Calculated properties

With PET-OMat-S (machine-learned potential), we obtain for Ru2RhCo2 (space group R3m) a G_VRH of 135.0 GPa, a Hill-averaged Young's modulus of 333.2 GPa, an elastic constant C11 of 424.1 GPa, an elastic constant C12 of 127.7 GPa, an elastic constant C13 of 87.53 GPa and an elastic constant C33 of 429.4 GPa. In the lab, undoped HfS2 (P-3m1) shows a band gap of 2.0 eV (indirect). Calculations on substitutional N on the S site in 1T-HfS2 (under -1% of biaxial strain in the (0001) plane, 1 in 18) with GGA-PBE yield a calculated max. energy gap near E_F of 1.099 eV and a calculated E_gap (HOMO-LUMO) of 0.000 eV. Calculations on a free-standing 2D crystal of ordered Hf0.75Zr0.25Se2 (space group C2/m, #12) (1 layer) with PBE0@PBE yield a calculated band gap E_g of 2.04 eV. With r²SCAN, we obtain for CuInSeS (space group Cc, #9) an average volume per atom of 22.8 A^3/atom. With r²SCAN, we obtain for a neutral Al vacancy (next to 11 Al and 1 Ni) in NiAl7 (space group P-1) (32-atom cell, Al-rich) a formation energy of 0.65 eV. With LDA, we obtain for substitutional Ba on the K site in KMgP (space group Cmme, #67) (under -4.5% of biaxial strain in the (110) plane (on the ordered crystal's own axes), 1 in 8) an energy of substitution of 0.22 eV. Calculations on Bi2Sb2Se3Te3 (space group Cm, #8) with PBE+D3(BJ) yield a lattice parameter along the a axis of 7.286 angstrom, a unit cell dimension b of 4.206 angstrom, a unit-cell parameter c of 19.58 angstrom, a theoretical density of 7.147 g/cm³, a mean NN distance of 2.977 angstrom and a mean interatomic distance between bismuth and its 6 nearest neighbouring atoms of 3.009 angstrom. With GGA-PBEsol, we obtain for a neutral V interstitial in α-Sr2VO4 (space group I4/mmm) (35-atom cell) a DOS near E_F (about ±0.4 eV) of 0.300 states/eV per atom, a spin polarization near the Fermi level of 62.37 % and a total spin magnetic moment of the cell of 9.27 μ_B. Calculations on the (110) surface plane of TiVGe4 (space group F222, #22) (6.5 Å film) with LDA (remark: doubtful: it includes the strain energy of another functional's geometry) yield a surface formation energy of 1.48 J/m^2. Measurements on SnSe2 (P-3m1) find an electron affinity of 5.18 eV (n-type). With r2SCAN+rVV10, we obtain for a free-standing 2D crystal of 1T-SnSe2 (3 layers) an E_vac − E_CBM of 5.34 eV. Calculations on cubic Laves phase ZrMo2 with r²SCAN yield a DOS near E_F (about ±0.4 eV) of 0.561 states/eV per atom. With optB88-vdW, we obtain for a free-standing 2D crystal of SnSSe (space group P2/m, #10) (5 layers) an ionization potential of 6.30 eV. Calculations on wolframite InTaO4 (space group P2/c, #13) with GGA-PBEsol yield a calculated band gap E_g of 3.60 eV. Calculations on ScInAl2O6 (space group R3) with GGA-PBE yield a theoretical density of 4.996 g/cm³, a mean NN distance of 1.939 angstrom, a lattice parameter along the a axis of 5.151 angstrom, a unit-cell parameter c of 13.44 angstrom, a mean interatomic distance between scandium and its 6 nearest neighbouring atoms of 2.141 angstrom and a mean interatomic distance between indium and its 6 nearest neighbouring atoms of 2.209 angstrom. With GGA-PBEsol, we obtain for the (11-20) surface plane of ordered InAs0.5Sb0.5 (space group R3m, #160) (8.9 Å film) a mean NN distance of 2.693 angstrom, a slab thickness between the outermost nuclei of 7.674 angstrom and a min. internuclear distance of 2.614 angstrom. Calculations on ordered PtGe0.5Si0.5 (space group Pmn21, #31) with GGA-PBEsol yield a formation energy per atom of -0.62 eV atom⁻¹.